Computed values

At the DFT-r2SCAN level, orthorhombic ScTaP (space group #62) shows a number of electrons in occupied 3d states per Sc atom of 2.0, an occupied Sc 3d band center relative to the Fermi level of -1.84 eV, a number of electrons in occupied 5d states per Ta atom of 4.2, an occupied Ta 5d band center relative to the Fermi level of -2.18 eV, a number of electrons in occupied 3p states per P atom of 3.8 and an occupied P 3p band center relative to the Fermi level of -4.27 eV.
According to DFT-r2SCAN, monoclinic Fe$_{2}$CoPt$_{8}$ (space group #12) has a number of electrons in occupied 3d states per Fe atom of 6.4, an occupied Fe 3d band center relative to the Fermi level of -3.85 eV, a number of electrons in occupied 3d states per Co atom of 7.6, an occupied Co 3d band center relative to the Fermi level of -2.69 eV, a number of electrons in occupied 5d states per Pt atom of 9.0 and an occupied Pt 5d band center relative to the Fermi level of -3.58 eV.
At the DFT-r2SCAN level, tetragonal Ti$_{5}$Zn$_{4}$Ga (space group #123) shows a number of electrons in occupied 4p states per Ga atom of 2.5 and an occupied Ga 4p band center relative to the Fermi level of -3.36 eV.
At the DFT-r2SCAN level, Y5Mg4Cu (space group P4/mmm) shows a number of electrons in occupied 4d states per Y atom of 2.4, an occupied Y 4d band center relative to the Fermi level of -1.25 eV, a number of electrons in occupied 3d states per Cu atom of 9.7 and an occupied Cu 3d band center relative to the Fermi level of -3.05 eV.
At the r2SCAN+U level, RbBaPuBr6 (space group P-31c) shows a number of electrons in occupied 4p states per Rb atom of 6.0, an occupied Rb 4p band centre relative to the VBM of -9.99 eV, a number of electrons in occupied 5p states per Ba atom of 6.0, an occupied Ba 5p band centre relative to the VBM of -12.06 eV, a number of electrons in occupied 6d states per Pu atom of 1.9 and a number of electrons in occupied 5f states per Pu atom of 5.2.
According to DFT-r2SCAN, tetragonal LaMn$_{2}$Si$_{2}$B (space group #123) has a number of electrons in occupied 3p states per Si atom of 3.0, an occupied Si 3p band center relative to the Fermi level of -3.34 eV, a number of electrons in occupied 2p states per B atom of 2.5 and an occupied B 2p band center relative to the Fermi level of -3.40 eV.
According to r2SCAN+rVV10, triclinic C$_{30}$H$_{28}$Cl$_{2}$N$_{4}$O$_{2}$Pt (space group #2) has a number of electrons in occupied 2p states per C atom of 2.8, an occupied C 2p band centre relative to the VBM of -5.10 eV, a number of electrons in occupied 2p states per O atom of 4.2, an occupied O 2p band centre relative to the VBM of -5.70 eV, a number of electrons in occupied 3p states per Cl atom of 5.5 and an occupied Cl 3p band centre relative to the VBM of -2.10 eV.
At the r2SCAN+U level, monoclinic Al$_{2}$CrO$_{5}$ (space group #15) shows a number of electrons in occupied 3p states per Al atom of 0.6, an occupied Al 3p band centre relative to the VBM of -4.49 eV, a number of electrons in occupied 3d states per Cr atom of 3.9, an occupied Cr 3d band centre relative to the VBM of -3.10 eV, a number of electrons in occupied 2p states per O atom of 5.1 and an occupied O 2p band centre relative to the VBM of -3.29 eV.